Q: What does LDA give for the (11-20) rhombohedral ZrTiC2 surface [R-3m, #166] (6.4 Å thin film) (remark: doubtful: it includes the strain energy of another functional's geometry)?
A: The γ_surf is 3.54 J m⁻².

Task: estimate the HSE06 result for the (11-20) trigonal Mg2CdHgSe4 surface [P3m1, #156] (10.7 Å thin film).
Answer: γ_surf 0.31 J m⁻²

Task: estimate the r²SCAN result for monoclinic ZnV2O6 [C2, #5].
Answer: energy at which optical absorption first reaches 10 per micrometre 3.311 eV, reflectance (589 nm) 17.30 %, 589 nm refractive index 2.425, k at 589 nm 0.000, 193 nm refractive index 1.864 and k at 193 nm 1.548

Q: What does r²SCAN give for V_Ta⁰ (site 1 of 3) in orthorhombic Ta5Cr [Cmmm, #65] (24-atom supercell)?
A: The average outward breathing displacement of the defect's nearest neighbours is -0.028 angstrom and the largest displacement of a host atom is 0.199 angstrom.

Q: What does r²SCAN give for Ni_Cu in orthorhombic IrCuIn4 [Fmmm, #69] (1 out of 4) (remark: doubtful: it includes the strain energy of another functional's geometry)?
A: The substitutional energy is -0.32 eV.

Task: estimate the r²SCAN result for Zn_Co in tetragonal Co8PdS8 [I4/mmm, #139] (1 out of 16).
Answer: substitutional energy 0.88 eV

Q: What does LDA give for a neutral S-on-Br antisite in AlSBr [C2/m] (36-atom cell)?
A: The calculated largest energy gap near the Fermi level is 2.705 eV and the calculated HOMO-LUMO energy gap ΔEHL is 0.000 eV.

Q: What does PET-MAD-S 1.6 (machine-learned potential) give for ZnGeN2 [R3m]?
A: The minimum optical phonon frequency ω_min at the Γ point (imaginary modes negative) is 133.1 1/cm.

Task: estimate the r²SCAN result for Bi substituting for Te in Li8N2Te [I41md] (1 in 4) (remark: doubtful).
Answer: c-axis length 10.23 angstrom

Task: estimate the r2SCAN+D3(BJ) result for Te_Se (site 4 of 4) in trigonal Ga3Se2S [P3m1, #156] (1 out of 12).
Answer: a-axis length 3.715 angstrom, c-axis length 23.93 angstrom, mean dopant-site bond length (CN = 3) 2.606 angstrom and atomic volume change ΔΩ/Ω0 1.425 %

Task: estimate the PBEsol result for Sr4Au4BiSb [P4/m].
Answer: electronic DOS in a window of about ±0.4 eV centered on the Fermi energy 0.503 states/eV per atom, Hill shear modulus 17.97 GPa, modulus of elasticity (Hill average) 48.19 GPa, largest normal-mode wavenumber at the simulation cell's Brillouin-zone center 145.8 1/cm, ΔE_mix vs. P4/mbm Sr2Au2Bi and P4/mbm Sr2Au2Sb 3.194 meV per atom and νH 0.341

Q: What does HSE06 give for a neutral Zr-on-In antisite in Zr4InC2S [P-6m2] (32-atom cell)?
A: The electronic DOS in a window of about ±0.4 eV centered on the Fermi energy is 0.326 states/eV per atom.

Task: estimate the PBEsol result for Pd_Ni (next to 12 Ni) in trigonal Ni3Cu3Al2 [P3m1, #156] (8.33% Pd substitution).
Answer: a-axis length 2.615 angstrom, c-axis length 16.11 angstrom, mean dopant-site bond length (CN = 12) 2.567 angstrom and atomic volume change ΔΩ/Ω0 1.181 %

Task: estimate the PBEsol result for V_Ta⁰ in trigonal Sr3Ta2TiO9 [P-3m1, #164] (30-atom supercell).
Answer: electronic DOS in a window of about ±0.4 eV centered on the Fermi energy 0.436 states/eV per atom

Q: What does PBEsol give for Ga_i⁰ in monoclinic Ba2Mg2Ga [C2/c, #15] (40-atom supercell) (remark: doubtful: it relaxed to a cell whose proportions differ from the given one's by over 8%)?
A: The electronic DOS in a window of about ±0.4 eV centered on the Fermi energy is 0.691 states/eV per atom.

Task: estimate the HSE06 result for Mo substituting for Cd in Cu2CdGeTe4 [I-42m] (1 in 5) (remark: doubtful).
Answer: calculated largest energy gap near the Fermi level 0.411 eV and total spin moment ms of the cell 2 μB

Task: estimate the PBEsol result for In_Ti in trigonal Hf2TiSiC4 [P3m1, #156] (1 out of 4) (remark: doubtful: the moment doesn't fit the electron count, so bands are partly filled on this k-mesh).
Answer: total spin moment ms of the cell 0.816 μB and maximum site-projected spin moment 0.085 μB

Task: estimate the PET-OMat-S (machine-learned potential) result for the (11-20) surface of Ni3N [P6322] (9.1 Å film).
Answer: γ_surf 1.82 J m⁻²

Task: estimate the PBEsol result for cubic PtRh3Al4 [Im-3m, #229].
Answer: electronic DOS in a window of about ±0.4 eV centered on the Fermi energy 0.464 states/eV per atom and largest normal-mode wavenumber at the simulation cell's Brillouin-zone center 329.5 1/cm

Task: estimate the LDA result for Pb_Al in cubic TiAl3 (1 out of 24).
Answer: electronic DOS in a window of about ±0.4 eV centered on the Fermi energy 0.582 states/eV per atom

Q: What does HSEsol give for orthorhombic HgZnS2 [Pmc21, #26]?
A: The calculated band-gap energy is 1.50 eV.

Task: estimate the r²SCAN result for Br_Se (next to 1 Mg, 3 Pb and 2 Sn) in triclinic MgPb2SnSe4 [P-1, #2] (1 out of 16).
Answer: a-axis length 4.164 angstrom, cell parameter along the b axis 7.492 angstrom, c-axis length 7.390 angstrom, mean dopant-site bond length (CN = 6) 3.193 angstrom and atomic volume change ΔΩ/Ω0 1.159 %

Q: What does r²SCAN give for a neutral Sn vacancy (next to 6 S) in a sheet of TaSn3S6Se2 (36-atom cell, from the pure elements)?
A: The formation energy E_f is 3.06 eV.

Task: estimate the r²SCAN result for the (10-10) trigonal SrLa2 surface [P-3m1, #164] (9.8 Å thin film).
Answer: mean NN distance 3.638 angstrom, distance between the top and bottom atomic planes of the slab 8.076 angstrom and minimum nearest-neighbour distance 3.486 angstrom